{"formula": "germanium substituting for silicon near the interface of amorphous SiO2 on amorphous InGaZnO4", "case": "5.7 Å into the amorphous SiO2 from interface 2, at a site bonded to 4 O", "xc": "TASK", "remark": "one site in one model; shallow levels aren't counted", "q for E_VBM ≤ EF ≤ E_CBM in a-InGaZnO4 [e]": 0.00}
{"formula": "the reaction MoO2(acac)2(g) + 6 SiH(CH3)3(g) → Mo(s) + 5 Si(CH3)3(OH)(g) + 3 CHCCCH(g) + SiO(g) + 7 H2(g) + CH4(g)", "case": "acac: acetylacetonate", "xc": "ωB97M-V with measured sublimation enthalpies", "remark": "this method missed its lab check", "ΔrH(298 K) [eV]": 9.83}
{"formula": "surface reaction SiHCl3* → SiCl3* + H* on CsCl-type RuSi (110), Ru/Si-terminated, carrying 12.3 O per nm² beforehand", "case": "0.97 nm² cell", "xc": "harmonic transition-state theory on r2SCAN+rVV10//rev-vdW-DF2", "remark": "the same calculation in rev-vdW-DF2 missed its lab check on clean surfaces' barriers; the surface itself rearranges; the layer rearranges into a lower form than its reference; the layer has a lower arrangement that the search missed; the barrier may be too high, as the path starts above the reactants' lowest state; counts from the reactant's rearranged layer; the top may be too high, as its layer is in a higher form than the reactant's; the search may have missed a lower arrangement of the layer; may include a further rebuilding of the surface; may be too fast, as any rise to the separated fragments isn't counted", "log10(kf/s⁻¹) at 200 °C": -3.5, "log10(kf/s⁻¹) at 300 °C": -0.7, "log10(kf/s⁻¹) at 400 °C": 1.2}
{"formula": "reaction SiH3N(CH3)2* → N(CH3)2* + SiH3* on Si-terminated IrSi(011) (axes b < a < c) precovered with 2.5 CH2CHCH2 per nm²", "case": "1.57 nm² cell", "xc": "harmonic transition-state theory on RPBE//rev-vdW-DF2", "remark": "the layer rearranges into a higher form than its reference, and a lower one may exist; it may split as it lands; the path may rise further; only an estimate, as no saddle converged; may be too fast, as any rise to the separated fragments isn't counted; the reactant is unbound in this method, so this means little", "log10(kf/s⁻¹) at 200 °C": 9.6, "log10(kf/s⁻¹) at 300 °C": 10.1, "log10(kf/s⁻¹) at 400 °C": 10.5}